DFT results

crystal	system	functional	remark	result
amorphous In-Ga-O with In:Ga = 1:5	O atom (bonded to 3 Ga; 1.71 Å from the defect) at interstitial H (charge +1; as a hydroxyl; nearest metals Ga at 2.2 Å, Ga at 2.5 Å, In at 2.6 Å, Ga at 2.8 Å and Ga at 3.0 Å)	LAK on r²SCAN geometries	such values missed their lab check; a learned potential made the glass	oxygen-17 quadrupolar coupling C_Q 4.31 MHz
amorphous In-Zn oxide (In:Zn = 2:1)	hydroxyl's O at interstitial H (charge +1)	r²SCAN with half a core hole	such values missed their lab check; a learned potential made the glass; some sites aren't minima in HSE06; some sites include a lasting rearrangement of the glass	1-standard-deviation spread in the center of gravity of the O K-edge absorption spectrum over 32 sites 0.21 eV; centroid of the O K-edge X-ray absorption spectrum between 528 and 548 eV, broadened by 1 eV, aligned to the experimental peak of ZnO and averaged over the 5 sites where O is coordinated by 2 In 539.92 eV; spectral centroid Ec of the O K-edge absorption over 528–548 eV at 1 eV broadening, calibrated using the measured ZnO peak and averaged over the 10 sites with 2 In + 1 Zn coordination 539.95 eV; centroid of the O K-edge X-ray absorption spectrum between 528 and 548 eV, broadened by 1 eV, aligned to the experimental peak of ZnO and averaged over the 10 sites where O is coordinated by 3 In 539.84 eV; spectral centroid Ec of the O K-edge absorption over 528–548 eV at 1 eV broadening, calibrated using the measured ZnO peak and averaged over the 3 sites with 1 In + 1 Zn coordination 539.75 eV; spectral centroid Ec of the O K-edge absorption over 528–548 eV at 1 eV broadening, calibrated using the measured ZnO peak and averaged over the 4 sites with 1 In + 2 Zn coordination 539.83 eV